Simulation summary

Ag-Al compound AgAl in #51 by revTPSS => calculated energy band gap 0.00 eV
Se2Si in #72 by DFT-r2SCAN => calculated energy band gap 1.79 eV [lab value: Se2Si (phase not stated): band gap = 2.4 eV]
Ag5Al4In2LiSe12 in #82 by DFT-HSE06 => calculated energy band gap 1.97 eV
In2Al4P3Sb3 in P3m1, -3% biaxial strain in the (11-20) plane by DFT (LDA) => calculated energy band gap 0.00 eV
1T-HfS2 in #164, +0.5% biaxial strain parallel to (0001) by HSE06+D3(BJ) => calculated energy band gap 1.58 eV [lab value: unstrained HfS2 (P-3m1): band gap = 1.9 eV]
SSeTe2Zn4 in #38 by DFT-PBEsol => calculated energy band gap 0.86 eV
Ruddlesden–Popper Sr3Ti2O7 in I4/mmm by RS-DDH => calculated energy band gap 3.82 eV [lab value: band gap = 3.2 eV (layered perovskite)]
stannite Cu2S4SiZn in #121 by DFT-HSE06 => calculated energy band gap 2.55 eV [lab value: Cu2S4SiZn (wurtz-stannite, Pmn21): band gap = 2.97 eV (300 K, indirect)]
HgLi2SiTe4 in #121 by DFT-HSE06 => calculated energy band gap 1.61 eV
Co-Fe-Sn compound Co2FeSn in #123 by r2SCAN+rVV10 => calculated energy band gap 0.00 eV
calcium cadmium oxide Ca2CdO3 in #164 by DFT-HSE06 => calculated energy band gap 3.86 eV
Zn6Se5O in Pm, on the lattice of Zn6S5O by DFT-PBEsol (remark: doubtful: the gap is so narrow that the bands may be crossed or inverted) => calculated energy band gap 0.12 eV